Nd2(C2O4)3·6H2O (P-1); r2SCAN+rVV10; conduction-band density-of-states effective mass: 12 m_0; effective DOS Nc (T = 300 K): 1e+21 cm⁻³; energy difference between the first and second conduction bands: 0.16 eV; effective hole mass: 4.3 m_0; m*_DOS,h: 8.4 m_0; effective density of states for holes at room temperature: 6.1e+20 cm⁻³
Na2SnIr2S6 (C2/m); DFT (r2SCAN); conduction-band density-of-states effective mass: 7.3 m_0; effective DOS Nc (T = 300 K): 5e+20 cm⁻³; energy difference between the first and second conduction bands: 0.06 eV; effective hole mass: 1.5 m_0; m*_DOS,h: 2.0 m_0; effective density of states for holes at room temperature: 7.2e+19 cm⁻³
C13H19N5O3 (P-1); r2SCAN+rVV10; conduction-band density-of-states effective mass: 6.8 m_0; effective DOS Nc (T = 300 K): 4.4e+20 cm⁻³; energy difference between the first and second conduction bands: 0.01 eV; effective hole mass: 22 m_0; m*_DOS,h: 12 m_0; effective density of states for holes at room temperature: 1.1e+21 cm⁻³
SrZnAsO (P-3m1); DFT (r2SCAN); conduction-band density-of-states effective mass: 0.31 m_0; effective DOS Nc (T = 300 K): 4.3e+18 cm⁻³; energy difference between the first and second conduction bands: 0.04 eV; effective hole mass: 0.48 m_0; m*_DOS,h: 1.9 m_0; effective density of states for holes at room temperature: 6.4e+19 cm⁻³